Simulation summary

ZnO, Ir atom occupying a Zn lattice site, total spin moment of 2 μB in the +1 charge state and 3 μB in the 0 charge state by r²SCAN (remark: one charge would lose its carrier to a band) -> mass-weighted displacement ΔQ between the charge states (+1/0) 11.11 amu^½ Å, largest displacement of an atom between the charge states (+1/0) 0.86 Å
AlN, O atom occupying a N lattice site, total spin moment of 0 μB in the +1 charge state and 1 μB in the 0 charge state by r²SCAN (remark: one charge is never the lowest (negative U)) -> mass-weighted displacement ΔQ between the charge states (+1/0) 1.96 amu^½ Å, largest displacement of an atom between the charge states (+1/0) 0.23 Å
GaN, Al-vacancy pair (Al_Ga–Vac_Ga), overall spin moment 2 μB when the defect charge is +1, 3 μB when it is 0, metastable arrangement when it is +1 by HISS (remark: may be a broken-symmetry spin state; the spin is unsure) -> mass-weighted displacement ΔQ between the charge states (+1/0) 1.74 amu^½ Å, largest displacement of an atom between the charge states (+1/0) 0.14 Å
Si, Al-O pair (Al_Si–O_i), total spin moment of 0 μB in the +1 charge state and 1 μB in the 0 charge state by HISS (remark: one charge is never the lowest (negative U)) -> mass-weighted displacement ΔQ between the charge states (+1/0) 6.15 amu^½ Å, largest displacement of an atom between the charge states (+1/0) 0.63 Å
monoclinic ZrO2 (space group P21/c, monoclinic), interstitial Zr, overall spin moment 0 μB when the defect charge is 0, 1 μB when it is -1, metastable arrangement when it is 0 by r²SCAN -> mass-weighted displacement ΔQ between the charge states (0/-1) 7.10 amu^½ Å, largest displacement of an atom between the charge states (0/-1) 0.63 Å
α-Al2O3 (space group R-3c), interstitial Ag, net spin 1 μB at charge 0 and 0 μB at charge -1, in a metastable form at charge 0 by HISS (remark: one charge is never the lowest (negative U)) -> mass-weighted displacement ΔQ between the charge states (0/-1) 4.24 amu^½ Å, largest displacement of an atom between the charge states (0/-1) 0.59 Å
InGaZnO4 (space group P2/m, monoclinic), vacancy-H pair (Vac_In–H_i), ordered-cation cell, In site, coordination number 6 (O), d_avg = 2.19 Å, M = 1 μB (q = -1), M = 0 μB (q = -2) by HSE06 -> mass-weighted displacement ΔQ between the charge states (-1/-2) 2.96 amu^½ Å, largest displacement of an atom between the charge states (-1/-2) 0.19 Å
ordered Hf0.5Zr0.5O2 (space group Pc, monoclinic), C atom occupying an O lattice site, 2Hf+2Zr-coordinated O site (mean 2.19 Å), net spin polarization 1 μB in the +3 charge state and 0 μB in the +2 charge state by r²SCAN (remark: it has rearranged away from the named sites) -> mass-weighted displacement ΔQ between the charge states (+3/+2) 3.14 amu^½ Å, largest displacement of an atom between the charge states (+3/+2) 0.18 Å
quartz (SiO2) (space group P3221, trigonal), vacancy-H pair (Vac_O–H_i), overall spin moment 1 μB when the defect charge is 0, 0 μB when it is -1, metastable arrangement when it is 0 by r²SCAN (remark: one charge is never the lowest (negative U)) -> mass-weighted displacement ΔQ between the charge states (0/-1) 8.38 amu^½ Å, largest displacement of an atom between the charge states (0/-1) 1.51 Å
hexagonal La2O3, Sn atom occupying a La lattice site, overall spin moment 0 μB when the defect charge is +1, 1 μB when it is 0, metastable arrangement when it is +1 by HISS (remark: one charge is never the lowest (negative U)) -> mass-weighted displacement ΔQ between the charge states (+1/0) 3.74 amu^½ Å, largest displacement of an atom between the charge states (+1/0) 0.21 Å
interstitial H near the interfaces of the Si(001)/SiO2/ZrO2 stack, d = 2.1 Å into a-SiO2 from the first SiO2/ZrO2 interface (interface 2), 1×O in the +1 state, 1×Zr in the -1 state by HSE06 (remark: one site in one model; one charge is only metastable; this method missed its lab check; includes rebonding) -> mass-weighted displacement ΔQ between the charge states (+1/0) 7.0 amu^½ Å
CaF2 (space group Fm-3m), interstitial H, net spin 1 μB at charge 0 and 0 μB at charge -1 by r²SCAN (remark: one charge is never the lowest (negative U)) -> mass-weighted displacement ΔQ between the charge states (0/-1) 2.74 amu^½ Å, largest displacement of an atom between the charge states (0/-1) 0.14 Å
C (space group Fd-3m, cubic), B–vacancy pair (B_C–Vac_C), total spin moment of 0 μB in the +1 charge state and 1 μB in the 0 charge state by r²SCAN -> mass-weighted displacement ΔQ between the charge states (+1/0) 0.34 amu^½ Å, largest displacement of an atom between the charge states (+1/0) 0.04 Å
indium vacancy (V_In) in the vicinity of the Al2O3/In0.5Ga0.5As(110) interface, d = 7.0 Å from interface 2 into In0.5Ga0.5As, bottom (110) face of In0.5Ga0.5As facing Al2O3, 4-fold As coordination by HSE06 (remark: one site in one model; the defect moves or rebonds away from this site; this method missed its lab check; includes rebonding) -> mass-weighted displacement ΔQ between the charge states (+3/+1) 33.5 amu^½ Å
β-Si3N4, O-H pair (O_N–H_i), N site, CN = 3 (Si), d_avg = 1.74 Å, M = 1 μB (q = -1), 0 μB (q = -2), metastable at q = -1 by DD-r²SCAN (remark: one charge is never the lowest (negative U); it has rearranged away from the named sites; the pair isn't bound at some charges) -> mass-weighted displacement ΔQ between the charge states (-1/-2) 5.24 amu^½ Å, largest displacement of an atom between the charge states (-1/-2) 0.94 Å
tetragonal SrTiO3 (space group I4/mcm, tetragonal), Ru atom occupying a Ti lattice site, total spin moment of 3 μB in the +1 charge state and 2 μB in the 0 charge state by DD-r²SCAN (remark: depends on the cell's size; may include a distortion of the host itself) -> mass-weighted displacement ΔQ between the charge states (+1/0) 1.60 amu^½ Å, largest displacement of an atom between the charge states (+1/0) 0.09 Å
Ge, B-S pair (B_Ge–S_Ge), total spin moment of 0 μB in the +1 charge state and 1 μB in the 0 charge state by HSE06 -> mass-weighted displacement ΔQ between the charge states (+1/0) 3.51 amu^½ Å, largest displacement of an atom between the charge states (+1/0) 0.25 Å
O_i close to the Si(001)–Si2N2O boundary, Δz = 0.3 Å into Si from interface 2, 2 Si bonded in the 0 state, 2 Si in the -2 state by HSE06 (remark: one site in one model; one charge is only metastable; the defect moves or rebonds away from this site; this method missed its lab check; includes rebonding) -> mass-weighted displacement ΔQ between the charge states (0/-2) 21.8 amu^½ Å
InP, P antisite on the In site, overall spin moment 1 μB when the defect charge is +1, 0 μB when it is 0, metastable arrangement when it is 0 by DD-r²SCAN -> mass-weighted displacement ΔQ between the charge states (+1/0) 2.84 amu^½ Å, largest displacement of an atom between the charge states (+1/0) 0.15 Å
nitrogen vacancy (V_N) in the vicinity of the Si3N4/GaN(1-100) interface, at a depth of 1.3 Å in amorphous Si3N4 from interface 2, 3-fold coordinated by Si by HSE06 (remark: one site in one model; a metastable level; the defect moves or rebonds away from this site; not converged with the cell's size; this method missed its lab check; includes rebonding) -> mass-weighted displacement ΔQ between the charge states (+2/+1) 12.5 amu^½ Å
monoclinic Ga2O3, Ca-vacancy pair (Ca_Ga–Vac_O), O site with 3 Ga neighbours at a mean 1.91 Å and Ga site with 6 O neighbours at a mean 2.00 Å, magnetic moment 0 μ_B at q = +1 and 1 μ_B at q = 0 by HSE06 (remark: one charge is never the lowest (negative U)) -> mass-weighted displacement ΔQ between the charge states (+1/0) 9.75 amu^½ Å, largest displacement of an atom between the charge states (+1/0) 1.09 Å
interstitial O near the a-HfO2/a-InGaZnO4 interface, interface 1, 1.1 Å into a-InGaZnO4, bonds to 1 Hf + 1 O + 1 Zn (q = +2) and to 2 In + 1 Zn (q = -2) by HSE06 (remark: one site in one model; a metastable level; includes a wider rearrangement of the stack; the defect moves or rebonds away from this site; not converged with the cell's size; this method missed its lab check; includes rebonding) -> mass-weighted displacement ΔQ between the charge states (+2/+1) 20.5 amu^½ Å
c-BN, N antisite on the B site, total spin moment of 0 μB in the 0 charge state and 1 μB in the -1 charge state by r²SCAN -> mass-weighted displacement ΔQ between the charge states (0/-1) 1.87 amu^½ Å, largest displacement of an atom between the charge states (0/-1) 0.32 Å
an O vacancy near the interface of orthorhombic HfO2(100) on amorphous Al2O3, 1.9 Å into the amorphous Al2O3 from interface 2, at a site bonded to 3 Al by HSE06 (remark: one site in one model; not converged with the cell's size; a lower structure may be missing; this method missed its lab check; includes rebonding) -> mass-weighted displacement ΔQ between the charge states (+2/0) 17.8 amu^½ Å
an O vacancy near the interface of orthorhombic HfO2(100) on amorphous SiO2, 5.7 Å into the amorphous SiO2 from interface 1, at a site bonded to 2 Si by HSE06 (remark: one site in one model; includes a wider rearrangement of the stack; not converged with the cell's size; this method missed its lab check; includes rebonding) -> mass-weighted displacement ΔQ between the charge states (0/-2) 22.1 amu^½ Å
4H-SiC, Al-Si pair (Al_Si–Si_C), on the quasi-cubic site of C and the quasi-cubic site of Si, net spin 1 μB at charge 0 and 0 μB at charge -1 by r²SCAN (remark: the pair isn't bound at some charges) -> mass-weighted displacement ΔQ between the charge states (0/-1) 1.01 amu^½ Å, largest displacement of an atom between the charge states (0/-1) 0.14 Å
rhombohedral perovskite LaAlO3, Mg atom occupying an Al lattice site, total spin moment of 2 μB in the +1 charge state and 1 μB in the 0 charge state by DD-r²SCAN -> mass-weighted displacement ΔQ between the charge states (+1/0) 2.77 amu^½ Å, largest displacement of an atom between the charge states (+1/0) 0.19 Å
Ga on Hf's site near the interface of amorphous HfO2 on amorphous In3GaZn2O8, 5.8 Å into the amorphous HfO2 from interface 2, at a site bonded to 6 O by HSE06 (remark: one site in one model; a metastable level; involves a charge at which the stack's own anions bond to each other; this method missed its lab check; includes rebonding) -> mass-weighted displacement ΔQ between the charge states (+1/0) 11.8 amu^½ Å
MgO, Fe atom occupying a Mg lattice site, total spin moment of 4 μB in the +2 charge state and 5 μB in the +1 charge state by HISS -> mass-weighted displacement ΔQ between the charge states (+2/+1) 1.61 amu^½ Å, largest displacement of an atom between the charge states (+2/+1) 0.16 Å
H interstitial in the interfacial region of amorphous SiO2 on the (010) surface of β-Ga2O3, depth of 3.4 Å in amorphous SiO2 from interface 1, 1 O neighbor(s) in charge state +1, 1 Si neighbor(s) in charge state -1 by HSE06 (remark: one site in one model; a metastable level; its depth differs with its charge; this method missed its lab check; includes rebonding) -> mass-weighted displacement ΔQ between the charge states (0/-1) 8.5 amu^½ Å
AlAs, H at an interstitial site, total spin moment of 1 μB in the 0 charge state and 0 μB in the -1 charge state by DD-r²SCAN (remark: one charge is never the lowest (negative U)) -> mass-weighted displacement ΔQ between the charge states (0/-1) 3.79 amu^½ Å, largest displacement of an atom between the charge states (0/-1) 0.44 Å
interstitial O near the interface of amorphous HfO2 on amorphous InGaZn4O7, 2.4 Å into the amorphous HfO2 from interface 1, bonded to 3 Hf + 1 O at charge +2, bonded to 4 Hf at charge -2 by HSE06 (remark: one site in one model; a metastable level; the defect moves or rebonds away from this site; its depth differs with its charge; this method missed its lab check; includes rebonding) -> mass-weighted displacement ΔQ between the charge states (+2/+1) 33.6 amu^½ Å